DFT results

When MoNb2CN2 (P-6m2) is calculated with MACE-MPA-0 (machine-learned potential), the atomic volume is 10.9 Å³ per atom.

When the yttrium scandium indium nitride Y2ScInN4 (R-3m) is calculated with PET-OMAD-S (machine-learned potential), the heat of formation is -1.40 eV atom⁻¹.